DFT results

crystal & space group & case & functional & average outward movement of the atoms coordinating the defect site [angstrom] & largest displacement magnitude among host-lattice atoms [angstrom] \\
\hline
V11Mo & Immm & neutral vacancy on the vanadium sublattice (site 4 of 5), 24-atom simulation cell & r²SCAN & -0.145 & 0.168 \\
Hf2Fe7 & C2/m & neutral vacancy on the Hf sublattice, 36-atom simulation cell & r²SCAN & -0.033 & 0.142 \\